First-principles data

We ran LAK on r²SCAN geometries on a Zn atom (bonded to 4 O; 3.46 Å from the defect) at interstitial H (charge +1; as a hydroxyl; nearest metals Zn at 2.2 Å, Zn at 2.4 Å, Zn at 2.4 Å, Zn at 2.5 Å and Zn at 3.2 Å) in amorphous In-Ga-Zn-O (In:Ga:Zn = 2:1:3) (remark: such values missed their lab check; a learned potential made the glass; includes a lasting rearrangement of the glass) and found that its quadrupole coupling C_Q of ⁶⁷Zn is -14.5 MHz.
When the band of the antisymmetric Hf-O stretch of OH bonded to two Hf (mixed with the symmetric Hf-O stretch of OH bonded to two Hf; Hf-O stretch of OH bonded to two Hf; 2 modes per cell) at the reacting site after the step O-H* + O-HfCl3* → (O)2HfCl2* + HCl (earlier: HfCl4 binds at O-H and loses Cl as HCl; one surface proton had also moved) on HfO2(001) (monoclinic, hydroxylated, 7.6 bridging OH/nm²) (1.1 nm² cell) is calculated with r²SCAN+rVV10 (remark: not checked against measurements; the product may have lower forms; less sure, as it couples to atoms that were held), the infrared intensity (per cell, field normal to the surface) is 8.7 km/mol.
We ran PBEsol on HSE06 geometries on an O vacancy with added F (charge +1; 0.7 Å into the orthorhombic Hf0.5Zr0.5O2 from the interface; nearest its centre are F at 0.0 Å, Zr at 2.1 Å and Hf at 2.2 Å) in a stack of orthorhombic Hf0.5Zr0.5O2(100) film on an amorphous SiO2 substrate (remark: atoms' shifts narrowly missed their lab check; one small model of the interface; the alloy is an ordered stand-in) and found that its initial-state Zr 3d binding-energy shift caused by the defect (one atom 2.1 Å from the defect's centre) is 0.72 eV, its initial-state Hf 4f binding-energy shift caused by the defect (one atom 2.2 Å from the defect's centre) is 0.70 eV, its initial-state O 1s binding-energy shift caused by the defect (one atom 2.5 Å from the defect's centre) is 0.34 eV, its initial-state O 1s binding-energy shift caused by the defect (one atom 2.6 Å from the defect's centre) is 0.24 eV, its initial-state O 1s binding-energy shift caused by the defect (mean over 2 atoms 2.7 Å from the defect's centre) is 0.28 eV and its initial-state O 1s binding-energy shift caused by the defect (one atom 2.8 Å from the defect's centre, the lower in value of 2 sorts there) is 0.17 eV.
We ran DFT (PBEsol) on the band of the Si-O stretch of OH bonded to Si (mixed with the motion of the slab's own bonds; the higher in wavenumber of 2 such; one mode per cell) at the reacting site before the step O-HfI3* + H2O → O-HfI2(OH)* + HI (earlier: HfI4 binds at O-H and loses I as HI) on α-cristobalite SiO2(101) with 4.9 single silanols per nm² (1.6 nm² cell) (remark: not checked against measurements) and found that its infrared intensity (per cell, field normal to the surface) is 0.1 km/mol.
We ran HSE06 (relaxed in HSE06) on a single H2O inserted as an intact molecule or an OH pair into a low-density (5.53 g/cm³) a-InGaZnO4 model (remark: a learned potential made the glass; not checked against measurements, and a related check on crystals missed) and found that its standard deviation over sites beside voids of the energy as two hydroxyls less that as the whole molecule is 0.37 eV.
We ran DD-r²SCAN on Al_Sn–Al_Sn in rutile SnO2 (space group P42/mnm) (in its lowest form at each charge) (remark: the supercell may bias an open shell's anisotropy; not checked against measurements) and found that its slope of the formation energy with tensile biaxial strain in the (001) plane (charge 0) is 147 meV/%, its slope of the formation energy with tensile strain under uniaxial stress along [100] (charge 0, minimum over orientations) is 27 meV/% and its slope of the formation energy with tensile strain under uniaxial stress along [100] (charge 0, maximum over orientations) is 31 meV/%.
When the intermediate in the aqueous cleavage of the Si-O bond of Si(OH)3-OCH3 (a cluster model of deposited SiO2) by water (helped by H3PO4) (3 further explicit waters, etchant at 1 mol/L, associative path; at this point: adduct) is calculated with B3LYP-D4/C-PCM, the Si-O distance (bond to the leaving group) is 1.903 Å.
We ran r2SCAN meta-GGA on Re (space group P63/mmc) (in shear on (10-10) along [-12-10], other stresses relaxed) (remark: in r2SCAN the structure is unstable, or nearly so, even before it's strained) and found that its strain energy (at 1.4% shear strain) is 1.5 meV/atom, its strain energy (at 3.5% shear strain) is 9.6 meV/atom, its strain energy (at 7% shear strain) is 37.0 meV/atom, its strain energy (at 10.5% shear strain) is 73.7 meV/atom, its strain energy (at 12.2% shear strain) is 94.2 meV/atom and its strain energy (at 14% shear strain) is 116.1 meV/atom.
We ran optB88-vdW//rev-vdW-DF2 on SiH3SiH2 adsorbed on the F-precovered (16.9 nm⁻²), Si-terminated (112) surface of tetragonal MoSi2 (1.24 nm² cell) (remark: the same calculation in rev-vdW-DF2 missed its lab check on clean surfaces; the surface itself rearranges; the layer rearranges into a higher form than its reference, and a lower one may exist; the layer has a lower arrangement that the search missed; may include a further rebuilding of the surface) and found that its formation energy (against SiH4(g) and H2(g)) is 0.25 eV and its change in adsorption energy from the clean surface (positive if weaker) is 1.18 eV.
We ran transition-state theory with Eckart tunneling on ωB97M-V//ωB97X-D3(BJ) on the gas-phase ligand-exchange reaction TaI5 + SiH(CH3)3 → TaHI4 + SiI(CH3)3 (remark: not checked against measurements) and found that its log10 of the rate constant in cm³ molecule⁻¹ s⁻¹ (100 °C, high-pressure limit) is -20.6, its log10 of the rate constant in cm³ molecule⁻¹ s⁻¹ (200 °C, high-pressure limit) is -19.5, its log10 of the rate constant in cm³ molecule⁻¹ s⁻¹ (300 °C, high-pressure limit) is -18.8 and its log10 of the rate constant in cm³ molecule⁻¹ s⁻¹ (400 °C, high-pressure limit) is -18.2.
We ran DD-r²SCAN on O on N's site next to a vacancy of Ga in wurtzite GaN (space group P63mc) (net spin 1 μB at charge -1 and 0 μB at charge -2) (remark: such values missed their lab check) and found that its emission width at 0 K (electron capture at charge -1) is 0.44 eV and its emission width at 0 K (hole capture at charge -2) is 0.38 eV.
When an O atom (bonded to 2 Ga and 2 Zn; to 2 Ga and 1 Zn without the defect; 2.45 Å from the defect) at interstitial H (charge -1; as a hydroxyl; nearest metals Zn at 2.5 Å, Ga at 2.5 Å, Ga at 2.5 Å, Ga at 2.6 Å and Ga at 2.8 Å) in amorphous Ga-Zn-O with Ga:Zn = 5:1 is calculated with HSE06 on r²SCAN geometries (remark: such values missed their lab check; a learned potential made the glass; metals trap two of the electrons; includes a lasting rearrangement of the glass), the quadrupole coupling C_Q of ¹⁷O is -3.16 MHz.
When the reaction P=O + H2 → P(H)-OH of one molecule with one P=O bond in PSG with a 1:8 P:Si atomic ratio (modeled as Si32P4O74) (at one 1.45 Å bond picked for a low transition state, with the attacked P bonded to 4 O, and the double bond's O to 1 P, in the product) is calculated with r²SCAN+rVV10 (remark: the glass is a bond-switching model), the Bader charge of the attacked P is 3.54 e, the Bader charge of the double bond's O is -1.42 e, the Bader charge of the molecule's attacking H is -0.47 e and the Bader charge of the transferred H is 0.68 e.
When the indium arsenide InAs (space group F-43m) (under a constant hydrostatic pressure of 8 GPa, in tension along [100], other stresses relaxed, stress and strain counted from the hydrostatic state) is calculated with RPBE, the true tensile stress (at 1% tensile strain) is 0.44 GPa, the true tensile stress (at 2.5% tensile strain) is 1.13 GPa, the true tensile stress (at 5% tensile strain) is 2.45 GPa, the true tensile stress (at 7.5% tensile strain) is 3.91 GPa, the true tensile stress (at 10% tensile strain) is 5.46 GPa and the true tensile stress (at 12.5% tensile strain) is 7.13 GPa.
We ran DFT-LDA on a (111)-oriented BaTiO3/BaSnO3 perovskite superlattice (3 and 1 cation planes in turn, stress-free, space group R-3m, pseudocubic axes a ≤ b ≤ c) (remark: not checked against measurements) and found that its lattice constant a is 3.974 Å, its lattice constant b is 3.974 Å, its lattice constant c is 3.974 Å, its volume per formula unit is 62.76 Å³ and its mean bond angle at the anions that join octahedra is 179.9 degrees.
We ran RPBE//rev-vdW-DF2 on the reaction Sc(MeCp)3(g) + 1/2 Si2H6(g) → ScSi(s) + 3 cyclo[C(CH2)CHCHCHCH](g) + 3 H2(g) (remark: this method missed its lab check, putting depositions too far uphill) and found that its electronic reaction energy is 4.40 eV, its reaction free energy with each gas at 1 bar (200 °C) is 0.97 eV, its reaction free energy with each gas at 1 bar (300 °C) is 0.37 eV and its reaction free energy with each gas at 1 bar (400 °C) is -0.24 eV.